DFT results

crystal & case & functional & remark & ¹⁷O quadrupolar coupling constant C_Q [MHz] & quadrupole asymmetry parameter η \\
\hline
amorphous InGaZnO4 (cooled at 3 K/ps) & O atom (bonded to 1 In, 1 Ga and 1 Zn; to 2 In and 1 Zn without the defect; 1.87 Å from the defect) at interstitial H (charge -1; as a hydroxyl; nearest metals Zn at 2.3 Å, Zn at 2.6 Å, Zn at 2.6 Å, In at 2.7 Å and Zn at 2.9 Å) & DFT-r2SCAN & such values missed their lab check; a learned potential made the glass; metals trap two of the electrons, and in HSE06 such forms are almost never as stable as charge +1; includes a lasting rearrangement of the glass & 2.69 & 0.89 \\